Calculated properties

crystal & symmetry & case & functional & theoretical largest energy gap near the Fermi level [eV] & theoretical energy gap between occupied and unoccupied states [eV] \\
\hline
Ga7P3As3Sb & Cm & - & N12-SX & 0.700 & 0.700 \\
KGeTe3 & P-1 & Ba substituting for K, 1 in 6 & TM & 0.730 & 0.000 \\